According to transition-state theory on r²SCAN+rVV10, a single Al atom adsorbed on the Ag(111) surface at a biaxial tensile strain of 3% (remark: not checked against measurements; the prefactor is assumed, and may be tenfold off) has an exchange rate per path with a surface atom at 25 °C of 13000 s⁻¹, an exchange rate per path with a surface atom at 100 °C of 610000 s⁻¹, an exchange rate per path with a surface atom at 250 °C of 5e+07 s⁻¹ and an exchange rate per path with a surface atom at 400 °C of 5.7e+08 s⁻¹. According to transition-state theory on PBEsol, a single W adatom on Cu(100) with 0.25 ML Cr substituted into the top layer (remark: not checked against measurements; a lower route may have been missed; the adatom is metastable, as it's lower once it enters or rearranges the surface; functionals disagree on its spin; the added element's arrangement is assumed; the prefactor is assumed, and may be tenfold off) has an exchange rate per path with a surface atom at 25 °C of 14 s⁻¹, an exchange rate per path with a surface atom at 100 °C of 3800 s⁻¹, an exchange rate per path with a surface atom at 250 °C of 2.5e+06 s⁻¹ and an exchange rate per path with a surface atom at 400 °C of 9.7e+07 s⁻¹. At the transition-state theory on r²SCAN+rVV10 with PBEsol's prefactor level, a Ni monomer on Mo(100) (remark: this method missed its lab check on barriers; probably depends on the cell's size; the slab's magnetism may be an artefact; the prefactor is assumed, and may be tenfold off) shows an exchange rate per path with a surface atom at 25 °C of 3.6e-08 s⁻¹, an exchange rate per path with a surface atom at 100 °C of 0.00038 s⁻¹, an exchange rate per path with a surface atom at 250 °C of 14 s⁻¹ and an exchange rate per path with a surface atom at 400 °C of 5000 s⁻¹.